Calculated properties

Task: estimate the r2SCAN molecular dynamics result for the recoil ejection of Cl from the surface of rearranged form of bare monoclinic HfO2(001), then modified (added HCl: 0.9 per nm²) (T = 0 K, cell area A = 1.06 nm², E_recoil = 6.909 eV, outward and ⊥ surface, Cl bound to 2 substrate Hf atoms, height −0.86 Å relative to the topmost atom, single trajectory) (remark: the fragment may still share charge with the slab where its flight was stopped).
Answer: outward normal displacement of Cl at t = 77.71 fs 3.55 angstrom and outward normal displacement of Cl at t = 94.21 fs 4.04 angstrom